Simulation summary

We ran LAK on BaSrScSbO6 (R3) and found that its cell volume per atom is 14 Å³ per atom.
We ran DFT-r2SCAN on AuInS$_2$ (P4$_2$/m) (+1% biaxial strain in the (001) plane, other dimensions held) (remark: doubtful: it relaxed to a cell whose proportions differ from the given one's by over 8%) and found that its reciprocal of the direction-averaged inverse hole effective mass is 2.053 mₑ, its strain-induced change in total energy is 0.146 meV per atom and its mean in-plane stress (negative in compression) is 0.136 GPa.
When Ti2RuNi2Si5 (I4mm) (I4mm order with 56% unlike pairs) is calculated with DFT-HSE06, the near-Fermi-level density of states (DOS, window half-width ≈ 0.4 eV) is 0.342 states/eV per atom.
We ran r2SCANh on carbon diselenide (Cmce) and found that its computed smallest direct gap is 2.821 eV.
We ran DFT-HSE06 on FeCo2Rh (I-4m2) (remark: doubtful: it relaxed to a cell whose proportions differ from the given one's by over 8%) and found that its cell volume per atom is 13 Å³ per atom.
We ran DFT-PBEsol on MnFe$_5$Pd$_2$ (I4/mmm) and found that its computed band-gap energy is 0.0 eV.
We ran DFT-PBEsol on cesium hexabromotantalate(V) (C2/m) and found that its shear sound speed (polycrystalline) is 0.796 km s⁻¹ and its Debye temperature from elastic wave velocities is 79.58 K.
When Ca$_2$Al$_2$Te$_5$ (P$\bar{3}$m1) is calculated with DFT-r2SCAN, the computed band-gap energy is 0.8 eV.
We ran DFT-HSE06 on RuCo$_6$Ag$_3$ (P3m1) (+3.6% uniaxial strain along [1-100], other dimensions held) and found that its computed band-gap energy is 0.0 eV.
When Fr3RbAu4 (Pmmm) is calculated with PET-MAD-S 1.6 (machine-learned potential), the compression modulus is 16 GPa.
We ran r2SCAN+D3(BJ) on C18H16N2O4 (P-1) (-3% biaxial strain in the (100) plane) and found that its strain-induced change in total energy is 0.928 meV per atom and its mean in-plane stress (negative in compression) is -0.594 GPa.
When PbNbS3 (Pm-3m) is calculated with r2SCAN+SOC, the ΔH$_f$ is -0.7 eV per atom.
When ScAu$_2$Zn (Fm$\bar{3}$m) is calculated with DFT-PBEsol, the ΔH$_f$ is -0.6 eV per atom.
When CaZrSeO$_6$ (P312) (on the lattice of CaZrTeO6) is calculated with DFT (LDA), the computed smallest direct gap is 1.753 eV.
We ran rSCAN on copper aluminium disulphide (Fdd2) and found that its computed band-gap energy is 2.3 eV. As measured, CuAlS2 (chalcopyrite) has a band gap of 3.5 eV (approximate).
We ran DFT-PBEsol on lithium metaantimonate (R$\bar{3}$c) and found that its ΔH$_f$ is -1.7 eV per atom.